Calculated properties

Crystal & Theory & Remark & E$_{f}$ [CH$_{4}$(g)/H$_{2}$O(g)/H$_{2}$(g) reference] [eV] \\
\hline
CHOH adsorbed on the Ru (10-11) facet & r²SCAN+rVV10//rev-vdW-DF2 & the same calculation in rev-vdW-DF2 missed its lab check; some starts fell apart, so it may be short-lived & 0.93 \\